Calculated properties

GdCuO<sub>2</sub> (P6<sub>3</sub>/mmc)
functional: PBEsol
remark: doubtful
lowest optical phonon at the zone centre (negative if imaginary): 28.46 cm⁻¹

YZrF6 (Fm-3m)
functional: HSE06
lowest optical phonon at the zone centre (negative if imaginary): 61.55 cm⁻¹